Computed values

an isolated pair of neutral H and Ni atoms, lowest electronic state found, relative to the separate atoms; scalar-relativistic r²SCAN (remark: not checked against measurements); interaction energy (0.6 Å apart): 30.16 eV; interaction energy (0.7 Å apart): 16.03 eV; interaction energy (0.8 Å apart): 8.014 eV; interaction energy (0.9 Å apart): 3.249 eV; interaction energy (1 Å apart): 0.383 eV; interaction energy (1.1 Å apart): -1.312 eV
single gas-phase pair of neutral Ne and Xe atoms, lowest state found, E(AB) − E(A) − E(B); scalar-relativistic LDA (remark: the same calculation in r2SCAN missed its lab check on noble gases' repulsion below 80 eV); interaction energy (3 Å apart): 0.002 eV; interaction energy (3.25 Å apart): -0.024 eV